DFT results

gas-phase reaction GaH2(OMe) → GaH(OMe) + H; ωB97M(2)//PBE0-D3(BJ) (remark: not checked against measurements); BDE_298 334.3 kJ mol⁻¹
gas-phase reaction AlBr3(C2H4) → AlBr3 + C2H4; PBE0-D3(BJ) (remark: this method missed its lab check); BDE_298 55.2 kJ mol⁻¹; reaction entropy at 298 K and 1 bar 135 J/(mol K)
gas-phase reaction SiCpMe3 → SiCpMe2 + Me; ωB97M(2)//PBE0-D3(BJ); BDE_298 392.2 kJ mol⁻¹
gas-phase reaction Hf(NMe2)2(OiPr)2 → Hf(NMe2)2(OiPr) + OiPr; r2SCAN-D4//PBE0-D3(BJ) (remark: not checked against measurements); BDE_298 482.1 kJ mol⁻¹
gas-phase reaction NiCl2(C2H4) → NiCl2 + C2H4; ωB97M-V//PBE0-D3(BJ) (remark: this method missed its lab check); BDE_298 57.8 kJ mol⁻¹; Gibbs free energy of reaction at 298 K and 1 bar 21 kJ mol⁻¹; Gibbs free energy of reaction at 500 K and 1 bar -5 kJ mol⁻¹; Gibbs free energy of reaction at 700 K and 1 bar -30 kJ mol⁻¹
gas-phase reaction Pt(vtms)(CO)3 → Pt(vtms)(CO)2 + CO, vtms: vinyltrimethylsilane; CCSD(T)//PBE0-D3(BJ) (remark: not checked against measurements); BDE_298 1.5 kJ mol⁻¹
gas-phase reaction Hf(NMe2)3(OH) → Hf(NMe2)2(OH) + NMe2; PBE0-D3(BJ) (remark: not checked against measurements); BDE_298 369.5 kJ mol⁻¹; reaction entropy at 298 K and 1 bar 184 J/(mol K)
the gas-phase reaction Ge(iPrCp)2 → Ge(iPrCp) + iPrCp; PBE0-D3(BJ) (remark: not checked against measurements); BDE_298 263.0 kJ mol⁻¹; reaction entropy at 298 K and 1 bar 218 J/(mol K)
gas-phase reaction RhCl(CO)2 → Rh(CO)2 + Cl; CCSD(T)//PBE0-D3(BJ) (remark: not checked against measurements); BDE_298 363.0 kJ mol⁻¹
gas-phase reaction AsCl2(SMe) → AsCl2 + SMe; PBE0-D3(BJ) (remark: not checked against measurements); BDE_298 239.6 kJ mol⁻¹; reaction entropy at 298 K and 1 bar 168 J/(mol K)
gas-phase reaction SiHCl3 → SiHCl2 + Cl; ωB97M(2)//PBE0-D3(BJ); BDE_298 463.4 kJ mol⁻¹
gas-phase reaction Si(OMe)3(OSiH3) → Si(OMe)3 + OSiH3; CCSD(T)//PBE0-D3(BJ) (remark: not checked against measurements); BDE_298 603.9 kJ mol⁻¹
gas-phase reaction ZrBr(OMe)3 → ZrBr(OMe)2 + OMe; ωB97M-V//PBE0-D3(BJ) (remark: not checked against measurements); BDE_298 469.2 kJ mol⁻¹; Gibbs free energy of reaction at 298 K and 1 bar 417 kJ mol⁻¹; Gibbs free energy of reaction at 500 K and 1 bar 378 kJ mol⁻¹; Gibbs free energy of reaction at 700 K and 1 bar 340 kJ mol⁻¹
gas-phase reaction NiI → Ni + I; ωB97M(2)//PBE0-D3(BJ) (remark: spin-orbit coupling is treated only roughly; a ground state's spin is unsure); BDE_298 306.0 kJ mol⁻¹
gas-phase reaction MoCl4(NH2) → MoCl4 + NH2; CCSD(T)//PBE0-D3(BJ) (remark: not checked against measurements); BDE_298 218.5 kJ mol⁻¹
gas-phase reaction GeH2(NHMe2) → GeH2 + HNMe2; ωB97M(2)//PBE0-D3(BJ) (remark: not checked against measurements); BDE_298 122.8 kJ mol⁻¹
gas-phase reaction Ir(Me-amd)(CO)2 → Ir(CO)2 + Me-amd, Me-amd: N,N'-dimethylacetamidinato; CCSD(T)//PBE0-D3(BJ) (remark: not checked against measurements; spin-orbit coupling is treated only roughly; the program warned about an electronic state); BDE_298 442.1 kJ mol⁻¹
gas-phase reaction HfPh4 → HfPh3 + Ph; ωB97M-V//PBE0-D3(BJ) (remark: not checked against measurements); BDE_298 386.8 kJ mol⁻¹; Gibbs free energy of reaction at 298 K and 1 bar 330 kJ mol⁻¹; Gibbs free energy of reaction at 500 K and 1 bar 288 kJ mol⁻¹; Gibbs free energy of reaction at 700 K and 1 bar 247 kJ mol⁻¹
the gas-phase reaction Sn(OH)4 → Sn(OH)3 + OH; ωB97M(2)//PBE0-D3(BJ) (remark: not checked against measurements); BDE_298 377.0 kJ mol⁻¹
the gas-phase reaction SbH2(OMe) → SbH2 + OMe; PBE0-D3(BJ) (remark: not checked against measurements); BDE_298 251.8 kJ mol⁻¹; reaction entropy at 298 K and 1 bar 159 J/(mol K)
gas-phase reaction Si(NMe2)3(NEtMe) → Si(NMe2)3 + NEtMe; r2SCAN-D4//PBE0-D3(BJ) (remark: not checked against measurements); BDE_298 372.3 kJ mol⁻¹
the gas-phase reaction InMe2(dmp) → InMe2 + dmp, dmp: 3-dimethylaminopropyl; r2SCAN-D4//PBE0-D3(BJ) (remark: not checked against measurements); BDE_298 288.8 kJ mol⁻¹
the gas-phase reaction ZnMe(OAc) → ZnMe + OAc; r2SCAN-D4//PBE0-D3(BJ) (remark: not checked against measurements); BDE_298 406.9 kJ mol⁻¹
the gas-phase reaction GeBr → Ge + Br; r2SCAN-D4//PBE0-D3(BJ); BDE_298 346.5 kJ mol⁻¹